Simulation summary

| Formula | Symmetry | Theory | Formation energy [eV per atom] | experiment |
|---|---|---|---|---|
| Pb4Sn2S4TeSe | C2 | GGA-PBE | -0.5 | - |
| SrCl2 | Pnnm | r2SCAN+D3(BJ)-ATM | -2.9 | SrCl2 (Fm-3m): formation enthalpy = -828.4 kJ/mol (298 K) |